DFT results

Within DFT-r2SCAN, a Ga atom (bonded to 4 O; 2.67 Å from the defect) at interstitial H (charge -1; as a hydroxyl; nearest metals Ga at 2.4 Å, Zn at 2.5 Å, Ga at 2.7 Å, In at 2.9 Å and Zn at 3.0 Å) in InGaZnO4 (amorphous, low density, 5.53 g/cm³) (remark: not checked against measurements; a learned potential made the glass; metals trap two of the electrons, and in HSE06 such forms are almost never as stable as charge +1; includes a lasting rearrangement of the glass; without the cell's charged background, about 0.2 eV higher per unit of positive charge; with the core hole its sign may differ) is found to have an initial-state Ga 1s binding-energy shift (relative to its element's mean in the defect-free film) of -0.17 eV and an initial-state Ga 1s binding-energy shift (relative to the same atom without the defect) of -0.07 eV.
A Ga atom (bonded to 4 O; 3.89 Å from the defect) at an O vacancy (charge +2; the missing O was bonded to 1 Ga and 3 Zn; nearest metals Zn at 2.2 Å, Ga at 2.5 Å, Zn at 2.6 Å, Zn at 2.7 Å and Zn at 3.4 Å) in amorphous indium gallium zinc oxide with an atomic ratio of In:Ga:Zn = 1:3:6 was studied in DFT-r2SCAN (remark: not checked against measurements; a learned potential made the glass; without the cell's charged background, about 0.2 eV higher per unit of positive charge; with the core hole its sign may differ), where its initial-state Ga 1s binding-energy shift (relative to its element's mean in the defect-free film) equals -0.01 eV and its initial-state Ga 1s binding-energy shift (relative to the same atom without the defect) equals 0.03 eV.